Compound; Symmetry; Case; Method; Remark; Result
rhombohedral GeSi7C8; No. 160; (0001) in-plane biaxial strain of -0.8%; r²SCAN; -; strain normal to the (0001) plane 0.149 %
trigonal TiSi3O8; No. 156; -; r²SCAN; -; "density 1.935 g/cm³; mean distance to the nearest neighbour 1.623 Å; lattice constant a 5.364 Å; lattice constant c 8.956 Å; mean distance from the Ti site to its 4 nearest neighbours 1.782 Å"
Sr2SnTiO6; I4/m; -1% biaxial strain in the (100) plane; GGA-PBEsol; -; static dielectric constant 29.4
orthorhombic TiV3O8; No. 25; -; GGA-PBE; -; largest spin moment on one atom 0.816 μB
Sn3Ge2; P4/mbm; -0.5% uniaxial strain along [110]; r²SCAN; doubtful; longest distance from Ge to its first shell of neighbours 3.291 Å
tetragonal GeBiSbTe4; No. 119; -; GGA-PBEsol; -; volume 31.8 Å³ per atom
orthorhombic GaBAsSb; No. 25; -; GGA-PBEsol; -; "density 5.671 g/cm³; mean distance to the nearest neighbour 2.279 Å; lattice constant a 3.779 Å; lattice constant b 3.841 Å; lattice constant c 5.592 Å; mean distance from the B site to its 4 nearest neighbours 2.251 Å"
TiSnTaTe6; -; sheet; DFT-LDA; -; density of states within about 0.2 eV of the Fermi level 0.375 states/eV per atom
B2NP; Cmm2; at 3 GPa; PET-OMAD-S+D3(BJ) (machine-learned potential); -; volume 11.1 Å³ per atom
tetragonal CdPbO2; No. 99; -; rev-vdW-DF2; -; volume 17.8 Å³ per atom
BiSbS3; C2; -; HSE06@PBE; -; calculated smallest direct gap 1.830 eV
monoclinic B4Al4NP7; No. 8; -; GGA-PBE; -; formation energy -0.19 eV per atom